Simulation summary

Crystal; Symmetry; System; Functional; Remark; Result
PbSiGe₂; R3m, no. 160; uniaxial [11̄00] strain of -1%; LAK; -; density of electronic states g(E) within roughly 0.2 eV on either side of the Fermi level 0.099 states/eV per atom
SnCdZn₃Ag₃; Pmm2, no. 25; +0.8% (100) biaxial strain; r2SCAN; doubtful: the k-mesh, or the interpolation on it, may be too coarse; density of electronic states g(E) within roughly 0.2 eV on either side of the Fermi level 0.274 states/eV per atom
ordered Ga₀.₇₅Al₀.₂₅; I4/mmm, no. 139; at 16 GPa; PBE; -; density of electronic states g(E) within roughly 0.2 eV on either side of the Fermi level 0.379 states/eV per atom
B1 YSe; -; -1.2% (001) biaxial strain; r2SCAN+SOC; -; "density of electronic states g(E) within roughly 0.2 eV on either side of the Fermi level 0.477 states/eV per atom; average vF 8.683 10⁵ m/s; strain energy per atom 5.063 meV per atom; ⟨σ∥⟩ (tension positive) -2.882 GPa"
HfTiSiGe; Pmm2; at 8 GPa; SCAN; -; density of electronic states g(E) within roughly 0.2 eV on either side of the Fermi level 0.469 states/eV per atom
MoReSe4; -; sheet, on the lattice of MoReS4; RPBE; -; density of electronic states g(E) within roughly 0.2 eV on either side of the Fermi level 0.413 states/eV per atom
PbSnGe₂; Pmn2₁, no. 31; -; PBEsol+D3; -; density of electronic states g(E) within roughly 0.2 eV on either side of the Fermi level 0.118 states/eV per atom
WGe₂; I4/mmm, no. 139; -; LDA+SOC; -; "density of electronic states g(E) within roughly 0.2 eV on either side of the Fermi level 0.292 states/eV per atom; average vF 4.597 10⁵ m/s"
TiBaGe; P4/nmm, no. 129; -; revPBE; -; density of electronic states g(E) within roughly 0.2 eV on either side of the Fermi level 1.198 states/eV per atom
SnFeCu₂S₄; I4̄2m, no. 121; -; WC; -; "density of electronic states g(E) within roughly 0.2 eV on either side of the Fermi level 0.365 states/eV per atom; spin polarisation near the Fermi level -61.29 %; max. atomic spin moment ms 3.070 Bohr magnetons"
SnAgAu₂; P6̄m2, no. 187; -; PBE+D3(BJ); -; "density of electronic states g(E) within roughly 0.2 eV on either side of the Fermi level 0.468 states/eV per atom; average vF 7.826 10⁵ m/s"
FeB-type MnB; Pnma; -; PBE; -; "density of electronic states g(E) within roughly 0.2 eV on either side of the Fermi level 0.513 states/eV per atom; spin polarisation near the Fermi level 28.82 %; max. atomic spin moment ms 1.788 Bohr magnetons"